Simulation summary

With r2SCAN+rVV10, we obtain for the reaction Ta-O + HF → Ta-F + H-O of one molecule with one Ta-O bond in amorphous Ta2O5 (at one 2.07 Å bond picked as typical, with the attacked Ta bonded to 6 O, and the leaving O to 3 Ta at angles of 106° and 106° to the bond, with the molecule beside it, before it reacts) (remark: a learned potential made the glass) a Bader charge of the attacked Ta of 2.96 e, a Bader charge of the leaving O of -1.24 e, a Bader charge of the molecule's F of -0.81 e and a Bader charge of the transferred H of 0.75 e.